Ni3Sn2Sb [Cmcm, No. 63]
functional: vdW-DF2
remark: doubtful: it includes the strain energy of another functional's geometry
formation energy: 0.12 eV per atom

Ir7Hg [Fm-3m], on the lattice of Ir7In
functional: GGA-PBEsol
shear modulus (Hill average): 168.6 GPa
Young's modulus (Hill average): 435.8 GPa
elastic constant C11: 514.4 GPa
elastic constant C12: 267.7 GPa
elastic constant C44: 207.8 GPa
Poisson's ratio (Hill average): 0.292

Ti3In [Cmcm]
functional: r2SCAN+rVV10
formation energy: -0.20 eV per atom

ordered AlSb0.875As0.125 [Fmm2, No. 42]
functional: PBEsol+D3
remark: doubtful: it includes the strain energy of another functional's geometry
formation energy: -0.14 eV per atom

ordered LiIn0.5Ga0.5S2 [I-42m, No. 121]
functional: HSE
calculated band gap: 3.19 eV

Sn5Ge10Pb [P3m1, No. 156], under biaxial strain of +1% in the (0001) plane
functional: r²SCAN
remark: doubtful
energy relative to the unstrained cell: 1.881 meV/atom

C12H8AgN5O3 [C2, No. 5], at 3 GPa
functional: HSE06+D3
longest distance from Ag to its first shell of neighbours: 2.213 Å
change in volume: -13.84 %

KLaTe4 [P4/nbm, No. 125]
functional: MGGAC
hole mass (harmonic mean over directions): 0.474 m_e